Calculated properties

| crystal | case | method | remark | areal density of contacts from the film's O to the electrode's Nb [per nm²] | shortest length of contacts from the film's O to the electrode's Nb [Å] | mean length of contacts from the film's O to the electrode's Nb [Å] | areal density of contacts from the film's Zr to the electrode's Nb [per nm²] | shortest length of contacts from the film's Zr to the electrode's Nb [Å] | mean length of contacts from the film's Zr to the electrode's Nb [Å] |
|---|---|---|---|---|---|---|---|---|---|
| (111)-oriented polar orthorhombic Hf0.5Zr0.5O2 (space group Pca2_1) between short-circuited (0001)-oriented ruthenium electrodes | 6 cation planes thick, ordered alloy, hcp Ru strained to fit the film, abrupt single-domain model, polarization counted from cubic fluorite, with Nb in place of the metal of the electrode's first plane at its top interface, polarized toward the top interface, at the interface that the polarization points toward | r2SCAN+rVV10 | not checked against measurements; the film became distorted at an interface | 17.7 | 2.13 | 2.28 | 19.9 | 2.94 | 3.40 |